Crystal  Space group  System  Theory  Electron affinity χ [eV]
Cs2MnSnTe4  Fddd  (001) surface, 19.0 Å film  HSE06 hybrid DFT  3.24
SrH2S2  P-3m1, #164  two-dimensional crystal, 1L nanosheet  rVV10  1.66